Calculated properties

optPBE-vdW run on monoclinic Cd1 Cl1 I1 O2 Pb2 (#8) finished: energy of mixing ΔE_mix (reference states: Pb2CdO2Cl2 and Pb2CdO2I2, both in space group C2/m) = 10.37 meV per atom